Computed values

Compound  Symmetry  Functional  Result
monoclinic GaHf4In  C2/m  DFT (PBEsol)  lowest optical phonon at the zone centre (negative if imaginary) 50.87 cm⁻¹
orthorhombic Al4Co4TaTi  Cmmm  rVV10+SOC  net magnetic moment 0.53 μB per atom